DFT results

1. catamarcaite Cu$_6$GeWS$_8$: r²SCAN highest mode slope 0.0 cm-1/GPa, highest mode Gruneisen parameter 0.00, least Gruneisen parameter of modes from 50 cm-1 -0.9, bulk modulus 66 GPa
2. La2Zr2O5Se2 in I4/mmm: r²SCAN highest mode slope 8.1 cm-1/GPa, highest mode Gruneisen parameter 1.07, least Gruneisen parameter of modes from 50 cm-1 -1.93, bulk modulus 109 GPa
3. BeCd$_4$S$_5$ in I-4: r²SCAN highest mode slope 14.7 cm-1/GPa, highest mode Gruneisen parameter 2.04, least Gruneisen parameter of modes from 50 cm-1 -0.8, bulk modulus 66 GPa
4. hexagonal GeSb2Te4 in R-3m: r2SCAN+rVV10 highest mode slope 2.6 cm-1/GPa, highest mode Gruneisen parameter 0.49, least Gruneisen parameter of modes from 50 cm-1 -0.1, bulk modulus 32 GPa